Task: estimate the PBEsol on r2SCAN+rVV10 geometries result for an unsupported (101) nanosheet comprising 8 cationic layers of orthorhombic Pca21-Hf0.5Zr0.5O2 (polar axis c, Hf and Zr in alternate planes, at +1.5% biaxial strain, bare) (remark: not checked against measurements).
Answer: E_rel of the parent bulk at equal strain (ref. unstrained bulk m-phase, P21/c) 74.0 meV per cation

Q: What does PBEsol on r2SCAN+rVV10 geometries give for a free-standing (100) film of 6 cation layers cut from antipolar orthorhombic (Pbca) HfO2 (indexed on a 10.0 × 5.2 × 5.0 Å cell, at -3% biaxial strain, bare) (remark: not checked against measurements)?
A: The E_rel of the parent bulk at equal strain (ref. unstrained bulk m-phase, P21/c) is 125.8 meV per cation.